First-principles data

Task: estimate the PW91 result for TiVO4 [I-4m2] (+1.2% (001) biaxial strain).
Answer: density of states within about 0.2 eV of the Fermi level 0.533 states/eV per atom, spin polarisation near the Fermi level 97.47 % and largest spin moment on one atom 0.989 μB

Q: What does rev-vdW-DF2 give for NiVN2Br2 [P-6m2] (at the lattice parameters of FeVN2Br2)?
A: The density of states within about 0.2 eV of the Fermi level is 0.845 states/eV per atom, the spin polarisation near the Fermi level is -13.69 % and the largest spin moment on one atom is 1.186 μB.

Task: estimate the DFT-PBE result for Fe3Pb [Fm-3m].
Answer: density of states within about 0.2 eV of the Fermi level 0.966 states/eV per atom, mean Fermi velocity 2.993 10⁵ m/s, spin polarisation near the Fermi level -51.22 % and largest spin moment on one atom 2.680 μB

Task: estimate the PBE+D3 result for Li2Sn2C3 [R3m].
Answer: density of states within about 0.2 eV of the Fermi level 0.339 states/eV per atom

Q: What does WC give for VRuSi [F-43m]?
A: The density of states within about 0.2 eV of the Fermi level is 1.478 states/eV per atom and the mean Fermi velocity is 2.324 10⁵ m/s.

Q: What does DFT-r2SCAN give for Ag2NiSn [P4/nmm]?
A: The density of states within about 0.2 eV of the Fermi level is 0.423 states/eV per atom.

Q: What does DFT-r2SCAN give for Co2GeSi [Pmn21] (on the lattice of Pt2GeSi)?
A: The density of states within about 0.2 eV of the Fermi level is 0.811 states/eV per atom.

Q: What does PBE+D3(BJ) give for CuO [P63mc]?
A: The density of states within about 0.2 eV of the Fermi level is 1.166 states/eV per atom and the mean Fermi velocity is 2.207 10⁵ m/s.